At the r²SCAN+rVV10 level, Ba<sub>3</sub>SnO (0 0 1) [Imma, orthorhombic] shows a work function of 1.7 eV.
According to r²SCAN+rVV10, NaLiCN2 [P4/nmm] has a magnetic moment of 0.0 μB per atom.
According to derived from a search for surface states (r²SCAN+rVV10), CaMg<sub>2</sub>Te<sub>3</sub> [Pnnm, orthorhombic] has a share of the crystal's semilocal gap that the face keeps of 83 %.
At the HSE level, cubic magnesium hexafluorozirconate shows a calculated band gap of 9.2 eV.
According to r²SCAN, KNaTiGeO5 [P4/nmm] has a volume of 14 Å³ per atom.
At the r²SCAN+D4 level, Nb<sub>3</sub>Te<sub>2</sub>Br<sub>4</sub> (0 0 1) [P-1, triclinic] shows a surface energy of 0.1 J/m².
At the r²SCAN level, La<sub>2</sub>Bi<sub>4</sub>Sn<sub>6</sub>O<sub>21</sub> [I-42d, tetragonal] shows a magnetic moment of 0.0 μB per atom.
According to r²SCAN, K<sub>2</sub>Ta<sub>5</sub>N<sub>8</sub> [P2/m, monoclinic] has a volume of 13 Å³ per atom.
At the r²SCAN+rVV10 level, ZnGaSnAs3 [Imm2] shows a bulk modulus of 67 GPa.
At the r²SCAN level, NiRu (0 1 1) [Pmmn, orthorhombic] shows a work function of 4.9 eV.
According to r²SCAN, GeSiS<sub>3</sub> (1 2 0) [P2<sub>1</sub>/c, monoclinic] has a surface energy of 0.1 J/m².
According to r²SCAN+U, MgMnGeO<sub>4</sub> [Pnma, orthorhombic] has an overpotential of oxygen evolution of 0.61 V, a free energy of the step from OH to O of 1.84 eV, a free energy of adsorbed OH of 0.53 eV and a distance from 1.6 eV of the free energy of the step from OH to O of 0.24 eV.
At the r²SCANh level, La16In14HfRuO48 [P-1] shows a magnetic moment of 0.0 μB per atom.
At the r²SCAN level, SrMgTaN<sub>3</sub> [Cmcm, orthorhombic] shows a density of 6.63 g/cm³, an energy above competing phases of 15 meV/atom and a cohesive energy of 5.62 eV/atom.
According to r²SCAN+U, Ca<sub>2</sub>FeAlO<sub>6</sub> [P2<sub>1</sub>/c, monoclinic] has a shear modulus of 103 GPa and a Young's modulus of 259 GPa.
At the HSE level, KYCdTe<sub>3</sub> [Cmcm, orthorhombic] shows a formation energy of -1.2 eV per atom.
At the GGA-PBEsol level, HfCu [P4/nmm, tetragonal] shows a density of 12.31 g/cm³, an energy above competing phases of 19 meV/atom and a states at Fermi level of 0.55 per eV per atom.
At the r²SCAN level, FeCoAlSi [F-43m, cubic] shows a density of 6.60 g/cm³, an energy above competing phases of 20 meV/atom, a cohesive energy of 4.81 eV/atom and a states at Fermi level of 0.21 per eV per atom.
According to the study of adsorption in HSE06+D4 (starting from r²SCAN's structures), Ba<sub>2</sub>MnO<sub>3</sub> (2 1 0) [Pnma, orthorhombic] has an adsorption energy of H by HSE06+D4 of -0.02 eV.
At the r²SCAN+rVV10 level, SiBCP (11-20) [P3m1, trigonal] shows an ionization energy of 5.5 eV.
At the r²SCAN level, SrCaZr<sub>10</sub>Bi<sub>2</sub>N<sub>5</sub> [P-4m2, tetragonal] shows a bulk modulus of 103 GPa.
According to r²SCAN, Sc<sub>5</sub>RuS<sub>4</sub> [I4/m, tetragonal] has a calculated band gap of 0.0 eV.
According to r²SCAN+rVV10, HgCd5Te6 [P31m] has a density of 6.10 g/cm³, an energy above competing phases of 6 meV/atom and a cohesive energy of 2.32 eV/atom.
At the r²SCAN level, Zr<sub>3</sub>Re<sub>2</sub>OsSi<sub>2</sub>B (1 0 2) [Amm2, orthorhombic] shows a surface energy of 2.6 J/m².
According to HSE06, as a correction to r²SCAN+rVV10, the (100) surface of La2Te2O7 [Fd-3m] (remark: a learned potential puts a cut that couldn't be used 0.17 J/m² lower; the crystal distorts in a learned potential) has an ionisation energy by HSE06 of 3.69 eV and an electron affinity by HSE06 of 1.30 eV.
According to r²SCAN, TaGa2Al [P4/mmm] has a volume of 16 Å³ per atom.
At the r²SCAN+U level, GeMoO5 [Cmcm] shows a calculated least direct gap of 1.99 eV.
At the GGA-PBEsol level, Hf12Pb5B6Bi4 [P-62m] shows a shear modulus of 22 GPa and a Young's modulus of 60 GPa.
At the r²SCAN level, Ti<sub>4</sub>Al<sub>2</sub>C<sub>3</sub> [R-3m, rhombohedral] shows a magnetic moment of 0.0 μB per atom.
At the HSE level, Ca3AlAs3 [Pnma] shows a calculated band gap of 1.3 eV.
According to r²SCAN+rVV10, CdIn<sub>2</sub>GeN<sub>4</sub> [P-42m, tetragonal] has a bulk modulus of 154 GPa.
According to r²SCAN, strontium magnesium tungstate (1 1 0) [I4/m, tetragonal] has a surface energy of 1.3 J/m².